Computed values

| compound | symmetry | case | method | remark | result |
|---|---|---|---|---|---|
| elemental tantalum (Ta) | Im-3m, cubic | Nb_Ta at the 71° mixed 1/2⟨111⟩ dislocation, Burgers vector 1/2⟨111⟩, line along ⟨111⟩, glide plane (110), one defect per 8.5 Å of line | DFT-PBEsol | - | nearest-neighbor distance of Nb in the bulk 2.83 angstrom; Löwdin partial charge of Nb in bulk material 0.05 e |
| SiC | P63mc | Nb on Si's site at the C core of the basal 90° Shockley partial, 4H polytype, Burgers vector 1/3⟨1-100⟩, line along ⟨11-20⟩, glide plane (0001), core structure: glide set, with the double-period reconstruction, one defect per 12.3 Å of line | DFT-r2SCAN | an electronic state is unsure | shortest interatomic distance to Nb at the core in charge state -1 1.87 angstrom; Loewdin partial charge of the niobium atom at the dislocation core, for overall defect charge -1 1.09 e; distance from the dislocation core center to the most stable site, q = -1 0.6 angstrom; percentage excess in Voronoi volume, in the pristine core, at its preferred site in charge state -1 5.9 % |